Computed values

r2SCAN gives a neutral vacancy on the Si sublattice in Tm₃FeSi₃ [C2/m] (4i site at (0.39, 0, 0.92), Si-rich conditions) a ΔE_f of 2.69 eV. HSE06 predicts that a (110)-oriented LaAl₃O₆ surface [C2/c] (top layer O, then LaAlO₂, from the bulk band edges) has an electron affinity (EA) of 3.43 eV. r2SCAN+rVV10 with HSE06 band edges gives a substitutional O impurity at the S site in TlSbP₂S₆ [P2₁] (2a site (0.33, 0.42, 0.0), most favorable growth conditions for the defect) (remark: further charges may be stable) a formation energy for E_F in the middle of the band gap of 0.43 eV. r2SCAN gives a dilute substitutional O impurity at the C site in Zr₃V₃C [Fd3̄m] an enthalpy of solution at saturation of -0.69 eV and a change in volume on solute incorporation of -4.2 Å³ per solute atom. HSE06 gives a (101̄1)-oriented Mg₂CdO₃ surface [P3̄m1] (top layer half a plane of Cd, then O, from the bulk band edges) an electron affinity (EA) of 1.99 eV. r2SCAN with HSE06 band edges predicts that Y vacancy in Y3Ga5O12 [Ia-3d] (in the growth that favours it most) (remark: further charges may be stable) has a formation energy at the VBM for charge state -2 of 9.42 eV and a formation energy at the VBM for charge state -3 of 11.80 eV. r2SCAN predicts that the (010) surface of AgSiTeO6 [C2/c] (ending in Si over 2 O and 2 O) has an energy of filled surface states above the top of the valence band of 0.29 eV and a scalar surface stress ½ Tr f (positive if tensile) of -1.4 N/m. r2SCAN with HSE06 band edges predicts that a substitutional As impurity at the S site in IrPS [P2₁3] has a number of unpaired electrons per defect of charge 0 of 1 and a number of unpaired electrons per defect of charge -1 of 0.00. HSE06 gives interstitial O in Sr2Ge3O8 [C2/m] an E(+2/+1) - E_VBM of 0.66 eV, an E_CBM - E(+2/+1) of 4.00 eV, an E(+1/0) - E_VBM of 1.11 eV, an E_CBM - E(+1/0) of 3.56 eV, an E(0/-2) - E_VBM of 3.18 eV and an E_CBM - E(0/-2) of 1.48 eV. r2SCAN+rVV10 gives a self-trapped hole in Cu₂SiTe₃ [Cc] (remark: no self-trapped carrier was found) a polaron self-trapping energy of 0.00 eV. r2SCAN+rVV10 predicts that a (001)-oriented MnFeTe₂ surface [P4̄m2] (top layer Te, then MnFe, from the bulk band edges) has an ionization potential of 5.10 eV. r2SCAN with HSE06 band edges predicts that a vacancy on the Y sublattice in yttrium thiophosphate [I4₁/acd] (8a site at (0, 0.25, 0.38)) (remark: further charges may be stable) has an emission linewidth at 300 K for electron capture by the -2 charge state of 0.39 eV. HSE06 predicts that a (010)-oriented C₁₀H₁₅CaNO₉P₂ surface [P1̄] (top layer 2 H (out of 3 H), then O, H, H (out of 3 H), H₂O₂, H, C₂H and C₄HO₄, from the bulk band edges) has an ionization potential of 6.82 eV. r2SCAN with HSE06 band edges gives the H interstitial in LaAg₃P₂S₈ [C2/c] (optimal growth conditions for forming the defect) a formation energy at the VBM for charge state +1 of 0.12 eV, a formation energy at the VBM for charge state 0 of 2.19 eV and a formation energy at the VBM for charge state -1 of 3.63 eV. r2SCAN predicts that a random alloy of In₂SiGeO₇ [C2/m] has a volume of 12.5 Å³/atom. DD-RSH-CAM predicts that interstitial Rb in RbHfF5 [Cmce] (remark: further charges may be stable) has an E(+1/0) - E_VBM of 11.17 eV and an E_CBM - E(+1/0) of 2.02 eV. r2SCAN with HSE06 band edges gives the O self-interstitial in Ba₂Hf₃O₈ [C2/m] (remark: further charges may be stable) a ZPL position for hole capture by a center of charge -2 of 3.11 eV, a lattice relaxation energy for hole capture by the -2 charge state of 1.77 eV, an emission peak energy for radiative hole capture in charge state -2 of 1.34 eV and a PL FWHM (300 K, hole capture, initial charge -2) of 0.75 eV. r2SCAN predicts that a (001)-oriented GaAlP₂ surface [P4̄m2] (top layer half a plane of Ga, then P, from the bulk band edges) has an ionization potential of 5.36 eV. r2SCAN+U gives Ba₄Mn₃O₁₀ [Cmce] a calculated energy gap of 2.45 eV. r2SCAN with HSE06 band edges predicts that the O self-interstitial in SrBe₃O₄ [P6̄2c] has a number of unpaired electrons per defect of charge +1 of 1, a number of unpaired electrons per defect of charge 0 of 0.00, a number of unpaired electrons per defect of charge -1 of 1 and a number of unpaired electrons per defect of charge -2 of 0.00. HSE06 predicts that a pair made of the H interstitial and the H interstitial in baddeleyite (zirconium oxide) (remark: shallow levels aren't counted) has a highest stable charge state of 2 e and a lower limit of the stable charge-state range of -2 e. r2SCAN+rVV10 gives VSbSe4 [C2/m] an exfoliation energy of 18.5 meV/Å², a per-atom exfoliation energy of 74 meV atom⁻¹ and an exfoliation energy from a more stable stacking of 18.7 meV/Å². HSE06 predicts that the (10-11) surface of Y3ScO6 [R-3] (ending in half a plane of Y over O, from the bulk band edges) has an electron affinity (EA) of 0.04 eV. r2SCAN with HSE06 band edges gives a substitutional Mg impurity at the Bi site in bismuth(III) phosphate [P2₁/m] (remark: further charges may be stable) a ZPL energy for electron capture by the 0 charge state of 4.07 eV, an E_rel (e⁻ capture at q = 0) of 1.21 eV, a mean phonon energy of the q → q − 1 electron-capture transition with q = 0 of 77 meV, a Huang–Rhys factor (lower bound) for electron capture in the 0 charge state of 15.7, a classical barrier height E_b for radiationless electron capture at defect charge 0 of 1.70 eV and an E_em (radiative e⁻ capture, initial charge 0) of 2.87 eV. r2SCAN predicts that Bi and Nd on each other's sites in Nd₂BiO₂ [I4/mmm] (charge: 0) (remark: ends as another defect, in which an exchanged atom lies far from the site that it was given) has a formation energy of a close antisite pair of 6.23 eV. r2SCAN+rVV10 predicts that a self-trapped hole in C₁₀H₁₀N₂S₆Zn [C2/c] has a polaron self-trapping energy of 0.18 eV, an energy level above the valence band maximum of 0.65 eV and a lattice distortion energy of 0.47 eV. r2SCAN gives a dilute Cr solute in AlB2-type TaB2 [P6/mmm] (remark: it replaces Ta) an enthalpy of solution at saturation of -0.24 eV, a change in volume on solute incorporation of -2.0 Å³ per solute atom and an impurity magnetic moment of 2.7 Bohr magnetons. r2SCAN gives a (111)-oriented MgHfRhIr surface [F4̄3m] (top layer Mg, then Ir) a work function φ of 3.72 eV. r2SCAN+rVV10 gives a (011̄)-oriented C₇H₈CuIN₂O surface [P1̄] (top layer H (out of OH₂), then OH (out of OH₂) and CH) a vertical relaxation of surface hydrogen (negative towards the centre of the slab) of 0.12 Å. r2SCAN gives a (100)-oriented orthorhombic iron diselenide surface (top layer Se, then Fe, from the bulk band edges) an electron affinity (EA) of 4.68 eV. r2SCAN+rVV10 gives the (013) surface of KU2Se6 [Immm] (ending in Se over Se and Se) a γ_surf of 0.36 J/m^2. r2SCAN gives the (0001) surface of TiCuSn [P63mc] (ending in Ti over Cu) a work function φ of 3.30 eV.